DFT results

[DFT-PBEsol] Heusler MnRh₂Ge: average phonon-limited current spin polarization = 47 %, max. current spin polarization P_max over all directions (e–ph scattering only) = 47 %, absolute value of the average spin polarisation of the phonon-limited current = 47 %, electron-phonon resistivity at 300 K along the direction of highest conductivity = 23.58 μΩ-cm